Computed values

HSE06 ΔSCF on r2SCAN+rVV10 geometries run on (100) surface of Si₀.₅Ge₀.₅ with each dimer capped by OH at silicon and H at germanium, the groups alternating sides along the row, O atom (in O3Ru; bonded to Ru, and to 2 Si of the surface) of reacted RuO4 (split into O2Ru (on Ge and Si), O (on Si) and O (on Ge and Si)), coverage 0.82 × 10¹⁴ cm⁻² (remark: not checked against measurements; one random arrangement of the alloy; other products may be lower) finished: O 1s binding energy shift relative to O bonded to Ru in gas-phase RuO₄ = -3.06 eV